Computed values

According to DFT (r2SCAN), VFeRh$_{14}$ (P4/mmm, No. 123) has a cell volume per atom of 14 Å³ per atom. According to DFT (r2SCAN), Ba4RhPd (P21/c) has a cell volume per atom of 43 Å³ per atom. According to DFT (r2SCAN), TaRh4Zn3 (P4/mmm) has a cell volume per atom of 14 Å³ per atom. According to r2SCAN+rVV10, PaIBr$_6$ (C2/m, No. 12) has a cell volume per atom of 40 Å³ per atom. According to r2SCAN+rVV10, C$_{18}$H$_{18}$N$_2$O$_2$ (P-1, No. 2) has a cell volume per atom of 9 Å³ per atom. According to DFT (r2SCAN), La$_3$Ni$_7$Cu$_2$ (R-3m, No. 166) has a cell volume per atom of 15 Å³ per atom. At the DFT (r2SCAN) level, Sr$_2$AuGe (P2$_1$/m, No. 11) shows a cell volume per atom of 30 Å³ per atom. According to DFT (r2SCAN), Ba$_2$Pd$_6$SnB (R-3m, No. 166) has a cell volume per atom of 21 Å³ per atom. At the DFT (r2SCAN) level, Ca2Nb3O8 (C2/m) shows a cell volume per atom of 13 Å³ per atom. At the r2SCAN+rVV10 level, ordered NbTe$_{0.5}$Se$_{1.5}$ (P3m1, No. 156) shows a cell volume per atom of 24 Å³ per atom. At the DFT (r2SCAN) level, BaCaHfZrO$_6$ (F-43m, No. 216) shows a cell volume per atom of 14 Å³ per atom. At the DFT (r2SCAN) level, Mg4Ag3Ga2 (C2/m) shows a cell volume per atom of 18 Å³ per atom.